Within DFT-PBEsol, SnAu6Sr2 [No. 225] is found to have a V/N of 23 Å³/atom. CuAgNiCo [No. 25] was studied in DFT (r2SCAN), where its V/N equals 13 Å³/atom. Within r2SCAN-L, NiSr3As2O9 [No. 164] (at the lattice parameters of Sr3NiSb2O9) is found to have a mean density of states in a window of roughly ±0.4 eV centred on EF of 0.377 states/eV per atom, a DOS spin polarization near EF of -18.04 % and a maximum site-projected spin moment of 1.661 μ_B. lithium niobate-type zinc metagermanate was studied in DFT (LDA), where its computed lowest direct bandgap equals 1.700 eV.